First-principles data

Q: What does r²SCAN+rVV10 give for a (20-1)-oriented surface of BiInO2 (P21/m) (remark: perhaps lowered by a distortion)?
A: The specific surface energy is 0.8 J/m^2.

Task: estimate the r²SCAN result for FeIr2 (Immm).
Answer: maximum on-site magnetic moment 3.00 μ_B, saturation magnetization 0.74 T, modulus of the electron spin polarization P(E_F) 15 % and energy gain of the FM state over the most stable alternative spin configuration 45 meV per magnetic atom

Q: What does r²SCAN give for Fe4Co8Ga3Ge (Pm-3m)?
A: The ΔE_f is -0.3 eV per atom.

Task: estimate the r²SCAN+rVV10 result for the (310) surface of Na2InBi5 (I4/mmm).
Answer: specific surface energy 0.4 J/m^2

Q: What does r²SCAN give for Ga(IO3)3 (gallium iodate) (P63)?
A: The electronic dielectric constant is 3.84, the frequency of the softest optical mode at the Brillouin-zone center is 70 cm^-1, the ω_max(Γ) with LO–TO splitting is 843 cm^-1 and the mean wavenumber of the polar vibrational modes is 261 cm^-1.

Task: estimate the r²SCAN with independent particles and r²SCANh's gap, at long wavelengths result for Lu2Pt2O7 (Fd-3m) (gap: own, wavelength: 295, thickness: 500).
Answer: static refractive index in the independent-particle approximation 2.422 and static birefringence Δn (IPA) 0.000

Q: What does r²SCAN give for Cu2InAlSeS3 (P1)?
A: The calculated density is 4.49 g/cm3, the signed distance to the hull of all other phases (positive above) is 25 meV per atom and the E_coh is 3.91 eV per atom.

Q: What does r²SCAN+rVV10 give for TlLaSe2 (R-3m)?
A: The calculated E_g^dir is 2.52 eV.

Q: What does r²SCAN+rVV10 give for InGa2Te3 (C2/m)?
A: The modulus of rigidity is 13 GPa and the Young modulus is 33 GPa.

Task: estimate the r²SCAN+rVV10 result for ZnInAsSe (R3m).
Answer: ΔE_f -0.5 eV per atom

Q: What does the bands' velocities (r²SCAN, with PBEsol's spin-orbit correction) give for Ba2Pt (R-3m)?
A: The ħω_p (r2SCAN, incl. any SOC correction) is 2.43 eV.

Task: estimate the Boltzmann equation in the hybrid HSE06, with Ba's mass set to 24 result for BaY2NiO5 (Immm) (temperature: 300, mass of: Ba, mass: 24.0) (remark: without scattering by spins).
Answer: κ_L along b at 300 K (BTE, HSE06, one element's mass modified) 3.17 W m⁻¹ K⁻¹ and κ_lat,c (300 K, BTE, HSE06, mass substitution on one element) 3.02 W m⁻¹ K⁻¹